Within PET-OMat-S (machine-learned potential), Ti4Ni4GeSi3 (space group Pm) (-0.5% strain applied along the [100] axis) is found to have a volume of 13.4 Å³ per atom.

Within HSE06, RhNiAl (space group P3m1) (remark: doubtful) is found to have a net moment of 0.31 μB per atom.